compound & space group & system & functional & remark & result \\
\hline
indium zinc oxide (amorphous, 1 In per 5 Zn) & - & Zn atom (bonded to 4 O; 3.59 Å from the defect) (the lower in coupling of 2 such) at an O vacancy holding one H (charge +1; as H on metal; the missing O was bonded to 2 In and 2 Zn; nearest metals Zn at 2.0 Å, Zn at 2.0 Å, In at 2.2 Å, In at 2.9 Å and Zn at 3.2 Å) & r2SCAN & such values missed their lab check; a learned potential made the glass & ⁶⁷Zn quadrupole coupling constant (C_Q) -19.0 MHz; electric field gradient asymmetry parameter 0.62 \\
aqueous conversion of [ReO2(C6H6O7)(OH)(H2O)] (distorted octahedral, singlet, ligand bound by 1 alcohol O and 1 carboxyl O, protonated at carboxyl O ×2) to [ReO2(C6H6O7)(OH)] (octahedral, singlet, ligand bound by 1 alcohol O and 2 carboxyl O, protonated at carboxyl O ×2) & - & balanced by liquid water; ligand, in any protonation state: citrate & r2SCAN-D4/SMD//B3LYP-D4 with no outer waters & not checked against measurements & standard free energy change ΔG° at 25 °C -10.7 kJ mol⁻¹ \\
rearranged configuration of a-Ta$_2$O$_5$ with surface OH after HCl adsorption at 4.7 molecules/nm² & - & in-plane supercell area: 1.27 nm2 & r2SCAN+rVV10 & a rebuilt layer, which a real surface needn't reach; one patch of a glass that a learned potential made; the starting surface has a lower form & mean Bader charge before modification of surface Ta bonded to 1 Cl of the added atoms 3.02 e; mean atoms-in-molecules (AIM) Bader charge after the modification for surface Ta having 1 added Cl in its coordination shell 2.99 e; mean Ta–O back-bond length before modification, for back bonds that stay intact, surface Ta bonded to 1 of the added Cl 1.978 Å; average length of the unbroken Ta–O back bonds after surface modification, for surface Ta atoms with 1 added Cl attached 1.991 Å \\
AlN & - & nearest-neighbor $\mathrm{B_{Al}}$–$\mathrm{N_{i}}$ pair, charge 0, spin 1/2, about Cs symmetry, nucleus: N with 1 B at 1.64 Å and 3 Al at 1.91 to 1.95 Å, 2.59 Å from the atom with the most spin, mean of 2 alike & HSE06 & - & ¹⁴N principal hyperfine coupling constant (smallest in magnitude) 5.38 MHz; ¹⁴N HFC principal value A$_{ii}$ (second largest in magnitude) 5.41 MHz; largest-magnitude principal component of the nitrogen-14 hyperfine interaction 9.59 MHz; part of the ¹⁴N hyperfine constant a$_{iso}$ due to core-electron spin polarization -1.14 MHz \\
Sr-doped m-ZrO$_2$ (P21/c), 6.25 cat% Sr, with 3.12% compensating O vacancies & - & epitaxial constraint: polar phase (001), biaxial strain +2%, orientation of lowest energy for this phase, 1 SQS, Zr$_{30}$Sr$_2$O$_{62}$ & HSE06 on r2SCAN+rVV10 geometries & not checked against measurements; the monoclinic phase is strongly distorted & highest occupied level relative to that of the polar Pca2_1 film, aligned at the anions 0.01 eV; conduction-band offset relative to the polar Pca21 film (anion-aligned) 0.00 eV \\
Si$_{0.5}$Ge$_{0.5}$(100) 2×1 with a single Cl bonded to each dimer atom & - & etch step H(g) → H (on the site's own Si), with the surface's Si-Ge parted (the first reaction of H• near the Si-Ge back bond of (*Ge)(*GeCl)(*Si)SiCl), in-plane supercell area: 1.22 nm2 & transition-state theory on RPBE//r2SCAN+rVV10 & r2SCAN+rVV10 missed its lab check on barriers; another bond may react more easily; one random arrangement of the alloy; semilocal DFT tends to lower or remove radicals' barriers; the saddle may be that of another motion & base-10 logarithm of the forward rate per unoccupied site in s⁻¹, from the gas at 1 Torr, 25 °C 2.6; base-10 logarithm of the forward rate per unoccupied site in s⁻¹, from the gas at 1 Torr, 250 °C 3.8; base-10 logarithm of the forward rate per unoccupied site in s⁻¹, from the gas at 1 Torr, 600 °C 4.5 \\
H diffusion along the Rh(111)/Ta-terminated WC-type TaN(0001) coincidence interface & - & 16:13 supercell match, relative rotation 13.9°, with the strain (1.5% and 1.5%) applied to TaN & PBEsol & the same calculation in r2SCAN missed its lab check; an idealized interface & segregation energy relative to the most stable site in bulk Rh (negative = favourable) -0.33 eV \\
the reaction CH3CH(CH3)OH* → CH3C(CH3)OH* + H* on Mo(110) precovered with 1.7 C6H6 per nm² & - & 1.75 nm² cell & rev-vdW-DF2 & this method missed its lab check on clean surfaces' barriers; the clean surface's cell may differ in width & transition-state destabilization relative to the clean surface, both energies referenced to the gas (positive = less stable) 0.25 eV \\
CH$_3$(ads) on Rh(100) & - & periodic surface cell of 1.16 square nanometres & RPBE//rev-vdW-DF2 & the surface itself rearranges; at best metastable in rev-vdW-DF2; a forced packing, past saturation & E$_{ads}$ per adsorbate at 13.8 nm⁻² (average, negative = bound) -0.35 eV \\
hydroxylated ($\bar{1}$11) surface of monoclinic HfO$_2$ with 2.3 terminal and 2.3 bridging OH groups per nm² & - & surface O atom (bonded to Hf, and to Si of the adsorbate; accepting an H bond from O; 0.1 Å above the adsorbate-free surface's top heavy atom) beside reacted SiMe2Cl2 (split into C2H6ClSi (on Hf and O) and Cl (on Hf)), adsorbed at an areal density of 0.76/nm² & r2SCAN ΔSCF on r2SCAN+rVV10 geometries & its lab check passed, but had no case like this; other products may be lower & O 1s core-level binding energy (CLBE, from the surface's pre-adsorption vacuum level, aligned to one measured peak) 535.81 eV; O 1s binding energy shift relative to the substrate peak 0.60 eV; O 1s XPS shift due to initial-state effects, measured from the substrate's own peak -0.05 eV; final-state component of the O 1s CLS (referenced to the substrate line) 0.65 eV \\
CuInP$_2$S$_6$-type CuYP$_2$Se$_6$ monolayer & - & paraelectric reference structure, lattice constants of the ferroelectric phase & r2SCAN+rVV10 & not checked against measurements & energy relative to the polar phase 65.16 meV per 10-atom cell \\
amorphous SiO2 with 4.1 OH per nm² & - & C atom (in C8H20HfO4; bonded to 2 H, O and C; C-O 1.45 Å, C-C 1.51 Å) of reacted Hf(OEt)4 (split into C6H15HfO3 (on O) and C2H5O (on Si)), coverage 0.34 per nm² & r2SCAN ΔSCF on r2SCAN+rVV10 geometries & not checked against measurements; one small patch, and a learned potential made the glass; the surface is metastable, as it has a lower form; other products may be lower & core-level C 1s binding-energy shift (relative to C bonded to 2 H, O and C in gaseous Hf(OEt)4) 0.35 eV \\
aqueous cleavage of the Si-B bond of SiH2(OH)-BH3⁻ (a cluster model of boron-doped silicon) by water (helped by H3PO4) & - & 3 additional explicit water molecules, 1 M etchant, direct pathway without adduct formation & r2SCAN-D4/SMD//B3LYP-D4 & this method missed its lab check & Gibbs free energy of the reactant complex relative to the separated reactants at 25 °C 6.6 kJ mol⁻¹; free energy of TS1 (H transfer) relative to isolated reactants at 25 °C 59.8 kJ mol⁻¹; Gibbs energy of the uncleaved intermediate referenced to infinitely separated reactants at 25 °C 7.1 kJ mol⁻¹; relative Gibbs free energy of transition state 2 vs. separated reactants, Si–O bond forming and Si–B bond breaking, at 25 °C 22.8 kJ mol⁻¹; G(product complex) − G(separated reactants) at 25 °C -72.6 kJ mol⁻¹ \\
non-crystalline In–Ga–Zn oxide with [In]:[Ga]:[Zn] = 1:2:1 & - & Ga atom (bonded to 5 O; 3.12 Å from the defect) at interstitial H (charge +1; as a hydroxyl; nearest metals Ga at 2.5 Å, In at 2.7 Å, In at 3.0 Å, Zn at 3.0 Å and Ga at 3.1 Å) & r2SCAN & such values missed their lab check; a learned potential made the glass & quadrupole interaction constant C_Q of the ⁷¹Ga nucleus -10.8 MHz; electric field gradient asymmetry parameter 0.79 \\
bixbyite Y$_2$O$_3$ & - & $\mathrm{Ni_{Y}}$ defect, charge -2, spin 1/2, on the Y site with 6 O at a mean 2.28 Å, about C1 symmetry, nucleus: O with 1 Ni at 2.01 Å and 3 Y at 2.21 to 2.31 Å, 2.01 Å from the atom with the most spin & r2SCAN on HSE06 geometries & - & ¹⁷O nuclear quadrupole coupling e²Qq/h -2.96 MHz; Voronoi spin population of the atom 0.012 electrons \\
alpha-Al$_2$O$_3$ & R$\bar{3}$c, no. 167 & $\mathrm{N_{O}}$ defect, spin state with total moment 1 μB for defect charge +2 and 0 μB for defect charge +1 & HSE06 & the spin is unsure & double donor level (+/2+) above E$_v$ 1.12 eV; double donor level (+/2+) below E$_c$ 6.99 eV \\